- adsorbate-free Co(0001) surface, ordered monolayer of the phosphonic acid C6H7O3P (R-PO(OH)2 → RPO3* + H2, R = phenyl), packing density 3.81 molecules/nm², 2 per supercell: optB88-vdW on rev-vdW-DF2 geometries (remark: not checked against measurements; uncertain by about 0.2 μB) adsorption-induced change in the spin magnetic moment of the ferromagnetic slab 0.2 μB per molecule